First-principles data

r2SCAN+D3(BJ) run on TiSn2S5Se (P3m1) finished: directionally averaged hole effective mass (harmonic mean) = 0.565 m0
r²SCAN run on InGe2NbO6 (P4/mmm, No. 123) finished: directionally averaged hole effective mass (harmonic mean) = 0.986 m0